Within DFT-r2SCAN, the (0001) Tb<sub>2</sub>AlC<sub>2</sub>H surface (space group R-3m, rhombohedral) is found to have a surface energy per unit area of 0.51 J/m2. Within DFT-r2SCAN, the (0 0 1) Pd<sub>9</sub>P surface (space group Cm, monoclinic) is found to have a surface energy per unit area of 1.39 J/m2.